Computed values

Within r2SCAN+rVV10, the band of the O-H stretch of OH bonded to Hf and Si (one mode per cell) at the reacting site before the step O-H* + (O)2HfCl2* → (O)3HfCl* + HCl (earlier: HfCl4 binds at O-H and loses Cl as HCl, then the grafted group loses Cl as HCl to another O-H) on amorphous SiO2 with 4.1 OH per nm² (1.5 nm² cell) (remark: such values missed their lab check in r2SCAN+rVV10; one small patch, and a learned potential made the glass) is found to have a harm. freq. of 3646 cm^-1, an anharmonic wavenumber ν̃_anh (Morse approximation) of 3447 cm^-1 and a harmonic wavenumber after deuteration (H → D) of 2654 cm^-1.

Within HSE06 at r2SCAN's lattice, the Au(Si)–O(i) center in diamond cubic Si (charge -1, Cs symmetry, local vibrational mode: the 2nd highest of 2, mostly of atoms other than the defect's O) is found to have a harmonic vibrational frequency (64-site supercell, single k-point) of 609 cm^-1.

Within r2SCAN+rVV10, a gain peak (mostly the N-H stretch of hydrogen-bonded NH bonded to two Si; the higher in wavenumber of 2 such) in the infrared difference spectrum (after less before, reacting groups only, field normal to the surface, 20 cm-1 line width) of the step N-H* + SiMe2(NMe2)2 → N-SiMe2(NMe2)* + HNMe2 on β-Si3N4(0001) with NH2 and NH coverages of 6.0 and 6.0 nm⁻² (1.5 nm² surface cell) (remark: such values missed their lab check in r2SCAN+rVV10; the product may have lower forms) is found to have a harm. freq. of 3347 cm^-1.

Within r2SCAN+rVV10, the band of the O-H stretch of hydrogen-bonded OH bonded to two Hf (2 modes per cell) at the reacting site before the step O-H* + SiMe3(NMe2) → O-SiMe3* + HNMe2 on hydroxylated monoclinic HfO2(001) slab carrying 7.6 bridging OH groups per square nanometer (1.1 nm² surface cell) (remark: such values missed their lab check in r2SCAN+rVV10) is found to have a harmonic band position averaged over modes with intensities as weights of 3442 cm^-1 and a harmonic wavenumber after deuteration (H → D) of 2506 cm^-1.